Calculated properties

PBE gives the (100) surface of MgCd2Zn3O6 (space group C2) (5.1 Å film) a mean distance to the closest neighbouring atom of 1.951 Å, a vertical distance between the film's topmost and bottommost nuclei of 3.362 Å and a shortest nearest-neighbor distance of 1.881 Å. PBEsol predicts that Cs5ClBr4 (100) (space group I4/m) (film thickness 5.6 Å) has a mean distance to the closest neighbouring atom of 3.418 Å, a vertical distance between the film's topmost and bottommost nuclei of 5.292 Å and a shortest nearest-neighbor distance of 3.317 Å.